DFT results

the study of adsorption in HSE06 (starting from r2SCAN+D4's structures) run on GeSb4Se7(0001) (space group P-3m1, #164) finished: CO adsorption energy (HSE06) = -0.02 eV
r2SCAN run on C2NbZr(10-14) (space group R-3m, #166) finished: H adsorption energy (r2SCAN) = -0.14 eV, DFT-r2SCAN OH adsorption energy = -0.542 eV, atomic hydrogen adsorption energy minus OH adsorption energy from the r²SCAN meta-GGA = 0.41 eV
HSE06+D3 run on thulium(III) sulfide (space group Pnma, #62) (remark: 4f moments left out) finished: net magnetic moment μ = 0.00 μ_B/atom
r2SCAN+rVV10 run on CuIn5O8 (space group F-43m), (100) surface finished: surface energy σ = 0.88 J m⁻²
r2SCAN run on Cu2GaSc6 (space group Immm, #71) finished: bulk modulus B = 75 GPa
r2SCAN run on SiTe4Zn2 (space group I-42m, #121) finished: formation energy = -0.35 eV/atom
r2SCAN run on BSb3Zr5(11-20) (space group P63/mcm, #193) finished: surface energy σ = 1.31 J m⁻²
r2SCAN run on Pd8Ta(110) (space group I4/mmm, #139) finished: surface energy σ = 1.59 J m⁻²